Calculated properties

| compound | space group | system | functional | remark | result | measured |
|---|---|---|---|---|---|---|
| Zn2MgO3 (100) | C2 | 14.5 Å thick | GGA-PBEsol | - | ionisation energy 5.58 eV | - |
| YAlO3 | R-3c | (11-20) surface, 5.3 Å film | HSE06@PBE | - | ionisation energy 7.53 eV | - |
| YB6 | Pm-3m | Hf substituting for Y, 1 in 8 | r²SCAN+rVV10 | - | DOS within ~0.4 eV of E_F 0.119 states/eV per atom | - |
| Sn2PtS2Se4 | Cm | sheet, 1 layer | GGA-PBE | - | electron affinity 4.62 eV | - |
| silver (111) | - | 9.4 Å thick | GGA-PBEsol | - | work function φ 4.67 eV | work function = 4.5 eV (single crystal, (111) face, 298 K, UPS secondary electron cutoff) |
| beta-Y2Si2O7 | C2/m | Ga substituting for Si, 25% Ga | r²SCAN | - | net spin magnetization integrated over the cell 1 Bohr magnetons; largest atomic spin magnetic moment 0.466 Bohr magnetons | - |
| AlGa2P2As | P3m1 | Si-for-Al substitution (Si_{Al}), on 1 of 4 sublattice sites | LAK | doubtful: it includes the strain energy of another functional's geometry | substitution energy E_sub 2.21 eV | - |
| barium disulfide (100) | Cmmm | 8.6 Å thick | GGA-PBE | - | electron affinity 2.42 eV | - |
| Ni3Pd2Pt2IrSi4 | Pm | - | GGA-PBE | - | ⟨d_NN⟩ for Pt 2.486 Å; ⟨d_NN⟩ for Ir 2.343 Å | - |
| MoNbS4 | Cm | isolated sheet, 2-layer | GGA-PBEsol | - | work function φ 6.12 eV | - |
| trirutile iron tellurate (001) | - | 4.5 Å thick | GGA-PBE | not the ground state | average distance from each atom to its closest neighbor 1.884 Å; vertical distance between the film's topmost and bottommost nuclei 2.863 Å; shortest interatomic distance 1.876 Å | - |
| Cu2LiP2 | I4/mmm | S-for-P substitution (S_{P}), 25% S doping | GGA-PBE | - | DOS within ~0.4 eV of E_F 0.213 states/eV per atom | - |
| ZnPdZr2 | P4/mmm | - | GGA-PBEsol | - | DOS within ~0.2 eV of E_F 0.820 states/eV per atom; average v_F 3.506 10⁵ m/s | - |
| PtTaS3Se | P3m1 | As-for-S substitution (As_{S}) (site 2 of 3), on 1 of 12 sublattice sites | rev-vdW-DF2 | - | DOS within ~0.4 eV of E_F 0.381 states/eV per atom | - |
| ordered Sn0.5Ge0.5TiO4 | Pmmm | - | rigid-ion Morse (force field) | - | volume per atom 10.6 A^3/atom | - |
| GeCSi10 | Cm | - | LDA | - | volume per atom 18.0 A^3/atom | - |